DFT results

Compound & Space group & System & Theory & Remark & Surface energy [J/m²] \\
\hline
Ag$_{8}$Zn$_{3}$Sc$_{4}$ZrF$_{28}$ & P1 & (01$\bar{1}$) facet & DFT (r2SCAN) & - & 0.43 \\
Cs$_{12}$SrHg$_{11}$Sb$_{12}$Se$_{36}$ & Cm & (31$\bar{1}$) facet & DFT (r2SCAN) & perhaps lowered by a distortion & 0.20 \\
SrPd$_{6}$As$_{4}$ & P$\bar{6}$m2 & (11$\bar{2}$2) facet & DFT (r2SCAN) & - & 0.75 \\
VCr & Pm$\bar{3}$m & (211) facet, no spin & DFT-PBEsol & - & 3.50 \\
Lu2In & P63/mmc & (10-12) surface & DFT (r2SCAN) & - & 1.22 \\
Li$_{2}$InBi & Fm$\bar{3}$m & (111) facet & r2SCAN+rVV10 & perhaps lowered by a distortion & 0.52 \\
Zr5Al3C & P63/mcm & (11-21) surface & DFT (r2SCAN) & - & 1.95 \\
TiMnPt$_{2}$ & P4/mmm & (100) facet & DFT (r2SCAN) & - & 2.15 \\
CdTa2O6 & Pbcn & (201) surface & r2SCAN+rVV10 & - & 1.41 \\
CaCu$_{2}$V$_{2}$O$_{8}$ & P2$_{1}$/c & (111) facet & r2SCAN+U & - & 0.64 \\
ScCuIn$_{2}$ & Cmcm & (112) facet & r2SCAN+rVV10 & - & 1.16 \\
Ni$_{7}$Ge$_{4}$ & Imm2 & (101) facet, no spin & DFT (r2SCAN) & - & 1.60 \\
Hg$_{3}$BeSe$_{4}$ & I$\bar{4}$2m & (102) facet & DFT (r2SCAN) & - & 0.24 \\
AgCuHgSnSe4 & I-4 & (101) surface & DFT (r2SCAN) & - & 0.28 \\
FeB-type HfB & Pnma & (102) surface & DFT (r2SCAN) & - & 2.54 \\
Ga2V3O8 & Cmce & (011) surface & DFT (r2SCAN) & - & 1.09 \\
SrV$_{2}$O$_{5}$ & Pmmn & (101) facet & r2SCAN+rVV10 & - & 1.00 \\
Co2Ge & Pnma & (210) surface & DFT (r2SCAN) & - & 1.41 \\
CsAu$_{2}$Bi$_{2}$ & I4/mmm & (213) facet & r2SCAN+rVV10 & - & 0.38 \\
FeB-type YCu & Pnma & (301) facet & DFT (r2SCAN) & - & 1.26 \\
Mg$_{3}$Al$_{2}$Ge$_{3}$ & Pnma & (101) facet & DFT (r2SCAN) & - & 0.80 \\
Zn$_{2}$SnSiAs$_{4}$ & I$\bar{4}$ & (211) facet & r2SCAN+rVV10 & - & 0.94 \\
Sc$_{4}$AgCd$_{3}$ & P4/mmm & (110) facet & DFT (r2SCAN) & - & 1.25 \\
BaAs$_{2}$P & C2/m & (100) facet & DFT (r2SCAN) & - & 0.52 \\